In6SbBi5 (Pmm2) by WC → calculated E_gap 0.00 eV
PbCd4S5 (C2/m) by DFT-LDA → hole effective mass mh* harmonically averaged over directions 0.435 m_0
SbVAs2Cl2 (P3m1) by PBE+D3(BJ) → volumetric mass density 5.253 g/cm3, mean NN distance 2.672 angstrom, a-axis lattice constant 3.290 angstrom, lattice constant c 13.27 angstrom, ⟨dNN⟩ (V site, 6-fold coordination) 2.466 angstrom
Ba3BPO3 (P63/mmc) by HSE → calculated minimum vertical band gap 2.540 eV